{"compound": "oxygen vacancy (V_O) with adjacent lanthanum-for-hafnium substitution (2 La for 2 Hf) near the interface of amorphous In2O3 with amorphous HfO2", "system": "5.4 Å from interface 1 on the amorphous HfO2 side", "method": "HSE06", "remark": "one site in one model; this method missed its lab check", "ε(+2/0) − E_VBM, a-In2O3 [eV]": 1.18}